Simulation summary

AgCuSc2S4 (I-42m) by PET-OMAD-S (machine-learned potential) -> shear modulus (VRH average) 12.27 GPa, Hill Young's modulus EH 34.78 GPa, single-crystal elastic constant C11 87.12 GPa, single-crystal elastic constant C12 70.91 GPa, single-crystal elastic constant C13 63.32 GPa, single-crystal elastic constant C33 73.32 GPa